First-principles data

* Fr<sub>3</sub>RbS<sub>2</sub> [P-4m2]: HSE06 hybrid DFT calculated least direct gap 2.39 eV, calculated band gap with spin-orbit coupling 2.22 eV, calculated least direct gap with spin-orbit coupling 2.29 eV